Computed values

orthorhombic perovskite KHgF3 / PBEsol with ACBN0's U's / mean Hubbard parameter U for the p states of the most electronegative anion (ACBN0) 6.3 eV
Sr4SmAsS4 in I4/m, no. 87 / PBEsol with ACBN0's U's (remark: 4f levels left out) / mean Hubbard parameter U for the p states of the most electronegative anion (ACBN0) 4.9 eV